[PBEsol] Cu₈Co (No. 139): net magnetic moment μ = 0.1 μB/atom